According to DFT-HSE06, TaAlPt4 [F-43m, no. 216] (remark: without LO-TO splitting) has a highest optical phonon frequency at Γ of 309 cm-1.

According to DFT-HSE06, Zn3CdBi2P2N8 [P1, no. 1] (remark: without LO-TO splitting) has a highest optical phonon frequency at Γ of 957 cm-1.

According to DFT-PBEsol, MgZnO2 [P4/nmm] (at 4.5 GPa) (remark: without LO-TO splitting) has a highest optical phonon frequency at Γ of 580 cm-1.

According to PET-OMat-S (machine-learned potential), HfSc2Au [P4/mmm, no. 123] (remark: without LO-TO splitting) has a highest optical phonon frequency at Γ of 201 cm-1.

According to DFT-r2SCAN, Al4PAs3 [R3m, no. 160] (remark: without LO-TO splitting) has a highest optical phonon frequency at Γ of 442 cm-1.

According to DFT-HSE06, MgTi2Cu3 [P4/mmm, no. 123] (remark: without LO-TO splitting) has a highest optical phonon frequency at Γ of 247 cm-1.

At the DFT-PBEsol level, BaMgSe2 [Cmcm, no. 63] (remark: without LO-TO splitting) shows a highest optical phonon frequency at Γ of 316 cm-1.

According to DFT-PBEsol, CuSnP2 [I-42d, no. 122] (remark: without LO-TO splitting) has a highest optical phonon frequency at Γ of 336 cm-1.

According to PET-OMat-S (machine-learned potential), Cd2HgZnS4 [Pmm2, no. 25] (remark: without LO-TO splitting) has a highest optical phonon frequency at Γ of 290 cm-1.

At the MACE-MPA-0 (machine-learned potential) level, CaZn2Al2 [P4/mmm] (remark: without LO-TO splitting) shows a highest optical phonon frequency at Γ of 251 cm-1.

At the r2SCAN+rVV10 level, Zr3S4Te2 [P-3m1, no. 164] (at 3 GPa) (remark: without LO-TO splitting) shows a highest optical phonon frequency at Γ of 335 cm-1.

According to MACE-MPA-0 (machine-learned potential), Pt2Cu2AsPS4 [Cm] (at 12 GPa) (remark: without LO-TO splitting) has a highest optical phonon frequency at Γ of 445 cm-1.

At the r2SCAN+D4 level, SrSeO4 [I4_1/a, no. 88] (-2.25% (001) biaxial strain) (remark: without LO-TO splitting) shows a highest optical phonon frequency at Γ of 898 cm-1.

At the CAM-B3LYP level, MgZn2S3 [P3m1, no. 156] (remark: without LO-TO splitting) shows a highest optical phonon frequency at Γ of 408 cm-1.

At the DFT-r2SCAN level, In4Ga3N7 [R3m, no. 160] (remark: without LO-TO splitting) shows a highest optical phonon frequency at Γ of 708 cm-1.

According to PET-OMAD-S (machine-learned potential), Ca2Ge2PAs3 [C2, no. 5] (remark: without LO-TO splitting) has a highest optical phonon frequency at Γ of 381 cm-1.

At the DFT-PBEsol level, Ge6S5Se [C2/m] (remark: without LO-TO splitting) shows a highest optical phonon frequency at Γ of 229 cm-1.

At the PET-MAD-S 1.6 (machine-learned potential) level, LiBeZrAu [F-43m, no. 216] (remark: without LO-TO splitting) shows a highest optical phonon frequency at Γ of 378 cm-1.

According to DFT-r2SCAN, YZrCu2Ga2 [P-6m2, no. 187] (remark: without LO-TO splitting) has a highest optical phonon frequency at Γ of 233 cm-1.

According to HISS, YScIn2N4 [P4mm, no. 99] (-1% (001) biaxial strain) (remark: without LO-TO splitting) has a highest optical phonon frequency at Γ of 655 cm-1.

At the EAM (force field) level, Ti2Ag [I4/mmm, no. 139] (-2% [100] uniaxial strain) (remark: without LO-TO splitting) shows a highest optical phonon frequency at Γ of 242 cm-1.

According to MACE-MPA-0 (machine-learned potential), LiSc2NbO6 [R3, no. 146] (+3% (0001) biaxial strain) (remark: without LO-TO splitting) has a highest optical phonon frequency at Γ of 683 cm-1.

At the MACE-MPA-0 (machine-learned potential) level, LuSbO4 [I4_1/a, no. 88] (cell parameters taken from LaSbO4) (remark: without LO-TO splitting) shows a highest optical phonon frequency at Γ of 608 cm-1.

According to SevenNet-0 (machine-learned potential), SrPd2SiAs [I4mm] (remark: without LO-TO splitting) has a highest optical phonon frequency at Γ of 309 cm-1.

According to DFT-r2SCAN, rhombohedral double perovskite Ba2BiTaO6 (remark: without LO-TO splitting) has a highest optical phonon frequency at Γ of 775 cm-1.

At the DFT-PBEsol level, TiMo2Al2 [P4/mbm, no. 127] (remark: without LO-TO splitting) shows a highest optical phonon frequency at Γ of 502 cm-1.

At the MACE-MPA-0 (machine-learned potential) level, Nb3CuN [Pm-3m, no. 221] (remark: without LO-TO splitting) shows a highest optical phonon frequency at Γ of 606 cm-1.

At the DFT-r2SCAN level, KLuSe2 [P-3m1, no. 164] (-1% (10-10) biaxial strain) (remark: without LO-TO splitting) shows a highest optical phonon frequency at Γ of 186 cm-1.

At the DFT-r2SCAN level, TiNiCuAl [F-43m, no. 216] (+0.5% (001) biaxial strain) (remark: without LO-TO splitting) shows a highest optical phonon frequency at Γ of 320 cm-1.

At the DFT (LDA) level, CsRbCaCl4 [I4mm, no. 107] (remark: without LO-TO splitting) shows a highest optical phonon frequency at Γ of 337 cm-1.

At the PET-OMat-S (machine-learned potential) level, Mg4RhNi [I422] (remark: without LO-TO splitting) shows a highest optical phonon frequency at Γ of 301 cm-1.

At the HISS level, YZnPO [R-3m] (+6.75% shear strain between [1-100] and [11-20]) (remark: without LO-TO splitting) shows a highest optical phonon frequency at Γ of 490 cm-1.